Simulation summary

1. amorphous InGaZnO4 of low density (5.24 g/cm³), In atom (bonded to 5 O; 3.68 Å from the defect) at an O vacancy (charge 0; the missing O was bonded to 1 Ga and 2 Zn; nearest metals Ga at 1.6 Å, Zn at 1.7 Å, Zn at 2.1 Å, Zn at 2.9 Å and Ga at 3.0 Å): r2SCAN (remark: such values missed their lab check, which had only other elements; a learned potential made the glass; includes a lasting rearrangement of the glass) ¹¹⁵In nuclear quadrupole coupling constant (C_Q) 100 MHz, EFG tensor asymmetry 0.88
2. amorphous In2O3, In atom (bonded to 7 O; 2.79 Å from the defect) at interstitial H (charge +1; as a hydroxyl; nearest metals In at 2.5 Å, In at 2.5 Å, In at 2.7 Å, In at 2.8 Å and In at 2.9 Å): HSE06 on r²SCAN geometries (remark: such values missed their lab check, which had only other elements; a learned potential made the glass) ¹¹⁵In nuclear quadrupole coupling constant (C_Q) -151 MHz